Computed values

We ran DFT-r2SCAN on the (017) surface of Mg4In3 (Immm) and found that its specific surface energy is 0.53 J m⁻².
When Al3Ti4(21-31) (#191) is calculated with DFT-r2SCAN, the specific surface energy is 2.12 J m⁻².